| formula | system | method | remark | shortest S(adsorbate)-Ta(surface) bond length [Å] | shortest F(adsorbate)-Ta(surface) bond length [Å] |
|---|---|---|---|---|---|
| SF$_6$/cubic TaN(100) adsorption system (bare surface, distorted) | coverage 0.65 per nm², reacted: split into SF2 (on Ta) and 4 × F (on Ta), 4 S-F bonds opened | r²SCAN+rVV10 | the thin slab distorts; the surface is metastable, as it has a lower form | 2.57 | 1.90 |